Calculated properties

When MgCdSi2P4 (I-4) is calculated with r²SCAN, the largest longitudinal piezoelectric stress constant is 0.18 C/m2, the maximum longitudinal piezoelectric strain constant is 1.7 pC/N, the maximum shear piezoelectric response d<sub>shear</sub> is 3.3 pC/N, the abs(d<sub>h</sub>) is 0.0 pC/N, the largest longitudinal open-circuit electric field per unit uniaxial stress is 17.3 mV m/N and the largest squared thickness coupling factor is 0.2 %.

When ordered Ga<sub>0.75</sub>Al<sub>0.25</sub>N (Pm) is calculated with r²SCAN, the largest longitudinal piezoelectric stress constant is 0.89 C/m2, the maximum longitudinal piezoelectric strain constant is 2.9 pC/N, the maximum shear piezoelectric response d<sub>shear</sub> is 4.1 pC/N, the abs(d<sub>h</sub>) is 0.0 pC/N, the largest longitudinal open-circuit electric field per unit uniaxial stress is 31.0 mV m/N and the largest squared thickness coupling factor is 2.1 %.

When MgInGaTe<sub>4</sub> (I-4) is calculated with r²SCAN+rVV10 and r²SCAN, the largest longitudinal piezoelectric stress constant is 0.13 C/m2, the maximum longitudinal piezoelectric strain constant is 2.7 pC/N, the maximum shear piezoelectric response d<sub>shear</sub> is 5.4 pC/N, the abs(d<sub>h</sub>) is 0.0 pC/N, the largest longitudinal open-circuit electric field per unit uniaxial stress is 29.3 mV m/N and the largest squared thickness coupling factor is 0.3 %.

When zinc monosulfide (P3m1) is calculated with r²SCAN, the largest longitudinal piezoelectric stress constant is 0.16 C/m2, the maximum longitudinal piezoelectric strain constant is 1.7 pC/N, the maximum shear piezoelectric response d<sub>shear</sub> is 3.0 pC/N, the abs(d<sub>h</sub>) is 0.2 pC/N, the largest longitudinal open-circuit electric field per unit uniaxial stress is 21.9 mV m/N and the largest squared thickness coupling factor is 0.2 %.

When Ba<sub>2</sub>(NO<sub>3</sub>)(OH)<sub>3</sub> (P-62m) is calculated with r²SCAN, the largest longitudinal piezoelectric stress constant is 0.20 C/m2, the maximum longitudinal piezoelectric strain constant is 6.0 pC/N, the maximum shear piezoelectric response d<sub>shear</sub> is 12.1 pC/N, the abs(d<sub>h</sub>) is 0.0 pC/N, the largest longitudinal open-circuit electric field per unit uniaxial stress is 83.8 mV m/N and the largest squared thickness coupling factor is 0.7 %.

We ran r²SCAN on calcium zinc oxysulfide (Cmc2<sub>1</sub>) and found that its largest longitudinal piezoelectric stress constant is 0.31 C/m2, its maximum longitudinal piezoelectric strain constant is 4.3 pC/N, its maximum shear piezoelectric response d<sub>shear</sub> is 9.1 pC/N, its abs(d<sub>h</sub>) is 0.6 pC/N, its largest longitudinal open-circuit electric field per unit uniaxial stress is 51.0 mV m/N and its largest squared thickness coupling factor is 0.9 %.

We ran r²SCAN on ordered PtSe<sub>0.25</sub>S<sub>0.75</sub> (P-4m2) and found that its largest longitudinal piezoelectric stress constant is 0.05 C/m2, its maximum longitudinal piezoelectric strain constant is 1.0 pC/N, its maximum shear piezoelectric response d<sub>shear</sub> is 2.7 pC/N, its abs(d<sub>h</sub>) is 0.0 pC/N, its largest longitudinal open-circuit electric field per unit uniaxial stress is 7.8 mV m/N and its largest squared thickness coupling factor is 0.0 %.

We ran r²SCAN+U and HSE06 on lithium chromium diphosphate (P2<sub>1</sub>) and found that its largest longitudinal piezoelectric stress constant is 0.34 C/m2, its maximum longitudinal piezoelectric strain constant is 2.4 pC/N, its maximum shear piezoelectric response d<sub>shear</sub> is 3.5 pC/N, its abs(d<sub>h</sub>) is 3.5 pC/N, its largest longitudinal open-circuit electric field per unit uniaxial stress is 43.7 mV m/N and its largest squared thickness coupling factor is 1.5 %.

When Mg<sub>7</sub>Mn<sub>5</sub>O<sub>12</sub> (P3m1) is calculated with r²SCAN+U and HSE06, the largest longitudinal piezoelectric stress constant is 0.00 C/m2, the maximum longitudinal piezoelectric strain constant is 0.0 pC/N, the maximum shear piezoelectric response d<sub>shear</sub> is 0.0 pC/N, the abs(d<sub>h</sub>) is 0.0 pC/N, the largest longitudinal open-circuit electric field per unit uniaxial stress is 0.0 mV m/N and the largest squared thickness coupling factor is 0.0 %.

We ran r²SCAN on ordered Mg<sub>0.5</sub>Cd<sub>0.25</sub>Zn<sub>0.25</sub>S (I-42m) and found that its largest longitudinal piezoelectric stress constant is 0.31 C/m2, its maximum longitudinal piezoelectric strain constant is 4.7 pC/N, its maximum shear piezoelectric response d<sub>shear</sub> is 8.4 pC/N, its abs(d<sub>h</sub>) is 0.0 pC/N, its largest longitudinal open-circuit electric field per unit uniaxial stress is 68.4 mV m/N and its largest squared thickness coupling factor is 1.3 %.

When kesterite-type CZGeSe is calculated with r²SCAN, the largest longitudinal piezoelectric stress constant is 0.05 C/m2, the maximum longitudinal piezoelectric strain constant is 0.6 pC/N, the maximum shear piezoelectric response d<sub>shear</sub> is 1.4 pC/N, the abs(d<sub>h</sub>) is 0.0 pC/N, the largest longitudinal open-circuit electric field per unit uniaxial stress is 5.2 mV m/N and the largest squared thickness coupling factor is 0.0 %.

We ran r²SCAN on Ca<sub>2</sub>ZnAs<sub>2</sub> (Cmc2<sub>1</sub>) and found that its largest longitudinal piezoelectric stress constant is 0.86 C/m2, its maximum longitudinal piezoelectric strain constant is 21.4 pC/N, its maximum shear piezoelectric response d<sub>shear</sub> is 29.8 pC/N, its abs(d<sub>h</sub>) is 5.8 pC/N, its largest longitudinal open-circuit electric field per unit uniaxial stress is 122 mV m/N and its largest squared thickness coupling factor is 7.1 %.

We ran r²SCAN on ordered Ba<sub>0.5</sub>Sr<sub>0.5</sub>ZnF<sub>4</sub> (I-4) and found that its largest longitudinal piezoelectric stress constant is 0.25 C/m2, its abs(d<sub>h</sub>) is 0.0 pC/N, its largest longitudinal open-circuit electric field per unit uniaxial stress is 69.7 mV m/N, its largest squared thickness coupling factor is 0.7 % and its highest transverse thin-film piezoelectric coefficient e<sub>31</sub>,f is 0.40 C/m2.

We ran r²SCAN on Ga3Al2P3S3 (Pmm2) and found that its largest longitudinal piezoelectric stress constant is 0.17 C/m2, its maximum longitudinal piezoelectric strain constant is 2.4 pC/N, its maximum shear piezoelectric response d<sub>shear</sub> is 6.3 pC/N, its abs(d<sub>h</sub>) is 0.0 pC/N, its largest longitudinal open-circuit electric field per unit uniaxial stress is 31.0 mV m/N and its largest squared thickness coupling factor is 0.3 %.

When Ag2CdSiS4 (I-42m) is calculated with r²SCAN, the largest longitudinal piezoelectric stress constant is 0.36 C/m2, the maximum longitudinal piezoelectric strain constant is 8.6 pC/N, the maximum shear piezoelectric response d<sub>shear</sub> is 17.1 pC/N, the abs(d<sub>h</sub>) is 0.0 pC/N, the largest longitudinal open-circuit electric field per unit uniaxial stress is 103 mV m/N and the largest squared thickness coupling factor is 1.7 %.

When AgBi<sub>2</sub>SbS<sub>6</sub> (R3) is calculated with r²SCAN+rVV10 and r²SCAN, the largest longitudinal piezoelectric stress constant is 1.42 C/m2, the maximum longitudinal piezoelectric strain constant is 62.6 pC/N, the maximum shear piezoelectric response d<sub>shear</sub> is 121 pC/N, the abs(d<sub>h</sub>) is 19.7 pC/N, the largest longitudinal open-circuit electric field per unit uniaxial stress is 157 mV m/N and the largest squared thickness coupling factor is 10.5 %.